Calculated properties

We ran HISS on HgIn4As4Te in R3m and found that its mean electron mass is 0.03 electron masses.
We ran rVV10 on ordered W0.5Mo0.5SeS in No. 1 (remark: doubtful) and found that its mean electron mass is 0.69 electron masses.
When Cu2FeS4Si in No. 121 is calculated with HISS (remark: not the ground state), the mean electron mass is 1.16 electron masses.
We ran r²SCAN+D3(BJ) on BrCl2I in No. 2 and found that its mean electron mass is 0.60 electron masses.
When GeMg3P4Rb2 in No. 21 is calculated with GGA-PBEsol, the mean electron mass is 0.45 electron masses.
When InSSeY in No. 160 is calculated with r2SCAN meta-GGA, the mean electron mass is 0.58 electron masses.
We ran HSE06 hybrid DFT on ordered Cd0.25Zn0.75Se0.5Te0.5 in No. 160 and found that its mean electron mass is 0.12 electron masses.
When Ba6BiBr3Sb2 in No. 12 is calculated with GGA-PBEsol (remark: doubtful), the mean electron mass is 0.38 electron masses.
When ordered CsBaAs0.5Sb0.5 in No. 99 is calculated with TM, the mean electron mass is 0.29 electron masses.
We ran GGA-PBEsol on CaS2Se2Zn3 in No. 160 and found that its mean electron mass is 0.16 electron masses.
When ordered In0.5Ga0.5Se0.75S0.25 in No. 6 is calculated with r2SCAN meta-GGA (remark: doubtful), the mean electron mass is 0.39 electron masses.
When CuZn2AlS4 in I-42m is calculated with GGA-PBEsol, the mean electron mass is 0.19 electron masses.
We ran DFT-LDA on Ba2O6PbZr in No. 87 and found that its mean electron mass is 0.38 electron masses.
We ran r²SCAN+D3(BJ) on ordered YOI0.5Br0.5 in No. 12 and found that its mean electron mass is 1.09 electron masses.
When SrHfNbVO8 in Cm is calculated with HLE17 (remark: doubtful), the mean electron mass is 1.91 electron masses.
When Be3CdSTe3 in No. 160 is calculated with GGA-PBEsol (remark: doubtful), the mean electron mass is 0.27 electron masses.
When Ga2AlB2Sb5 in Cm is calculated with HSE06 hybrid DFT, the mean electron mass is 0.29 electron masses.
When ordered Hg0.25Cd0.75S0.25Te0.75 in No. 160 is calculated with r²SCAN+D4 (remark: doubtful: the gap is so narrow that the bands may be inverted), the mean electron mass is 0.04 electron masses.
When Hg2SnTe5Zn2 in No. 160 is calculated with HLE17, the mean electron mass is 0.11 electron masses.
We ran GGA-PBEsol on AlGaSe3TeZn in No. 1 and found that its mean electron mass is 0.16 electron masses.
When ordered AuInSe0.5S1.5 in No. 8 is calculated with WC, the mean electron mass is 0.57 electron masses.
We ran TASK on BeSe6Zn5 in No. 156 and found that its mean electron mass is 0.19 electron masses.
We ran TASK on yttrium niobate in No. 63 and found that its mean electron mass is 1.06 electron masses.
We ran r2SCAN meta-GGA on B2MgSSe3 in No. 8 and found that its mean electron mass is 0.53 electron masses.